First-principles data

DFT (PBEsol) run on Mg5La6Ag [Cmmm], (010) surface, 16.5 Å film finished: calculated band gap = 0.00 eV
mBEEF run on tetragonal Sr2Ca2Mg [No. 139] finished: calculated band gap = 0.00 eV
r²SCAN+D3(BJ)-ATM run on hexagonal BaAlBO3F2 [No. 190], As_O defect, 1 out of 18 finished: net spin moment of the cell = 1 μB, largest spin moment on one atom = 0.259 μB
DFT (PBEsol) run on BaIrAs2, thin film exposing the (001) face, slab thickness of about 11 Å, surface indexed in the ordered cell finished: density of states within about 0.2 eV of the Fermi level = 0.566 states/eV per atom
DFT (PBEsol) run on SnSi4Ge4C [Cm] finished: shear modulus (Hill average) = 52.95 GPa, Young's modulus (Hill average) = 131.4 GPa, highest zone-centre vibration of the computed cell = 693.9 cm⁻¹, Poisson's ratio (Hill average) = 0.241, Vickers hardness (empirical estimate) = 7.995 GPa, longitudinal speed of sound in a polycrystal = 5.881 km/s
DFT (PBEsol) run on hexagonal Ti4InC2P(11-20) surface [No. 187], 6.2 Å slab finished: calculated band gap = 0.00 eV
r2SCAN meta-GGA run on rhombohedral Ag3Cu2Al2(11-20) surface [No. 160], 5.6 Å slab finished: mean distance to the nearest neighbour = 2.534 Å, distance between the film's outermost nuclei = 4.220 Å, shortest distance between two atoms = 2.407 Å
WC run on monoclinic ordered Hg0.5Zn0.5S0.75Se0.25(010) surface [No. 8], 10.0 Å slab finished: electron affinity = 4.10 eV
r²SCAN+D3(BJ) run on monoclinic ordered GaSe0.25S0.75 [No. 12], atomically thin sheet, 1 monolayer finished: cleavage energy = 0.27 J/m2
mBEEF run on tetragonal ordered In0.8Ga0.2As0.8Sb0.2(100) surface [No. 119], 8.6 Å slab finished: electron affinity = 4.17 eV
DFT (PBEsol) run on tetragonal MgBi2O6 [No. 136], F_O defect (site 1 of 2), 1 out of 24 finished: substitution energy = -1.90 eV
r2SCAN meta-GGA run on orthorhombic Ti3Nb3Al10 [No. 65], Ta_Nb defect (next to 12 Al), 1 out of 6 finished: substitution energy = 0.47 eV
HSE06 hybrid DFT run on TiNb10 [C2/m], (001) surface, 18.5 Å film finished: calculated band gap = 0.00 eV
HISS run on triclinic Lu4Sc2IrO12 [No. 1] finished: calculated band gap = 2.84 eV
r²SCAN+rVV10 run on SiGe [P-4m2], As substituting for Ge (next to 4 Si), 1 in 32 (remark: doubtful: it includes the strain energy of another functional's geometry) finished: substitution energy = 0.43 eV
HISS+SOC run on monoclinic BaPbHgO2Br2 [No. 8] (remark: doubtful) finished: hole mass (harmonic mean over directions) = 4.181 m_e